Simulation summary

[SevenNet-0+D3(BJ) (machine-learned potential)] rhombohedral ThOHCl (space group R3̄m, No. 166): bulk modulus = 46 GPa
[PBEsol] monoclinic CdHgZnSe₃ (space group Cm, No. 8): bulk modulus = 54 GPa
[PET-OMat-S (machine-learned potential)] orthorhombic zinc gallate (ZnGa₂O₄) (space group Imma, No. 74): bulk modulus = 170 GPa; vs measured: ZnGa2O4 (spinel, Fd-3m): bulk modulus = 233 GPa
[HSE06] Zr2AgAs4 (space group P-4m2): bulk modulus = 99 GPa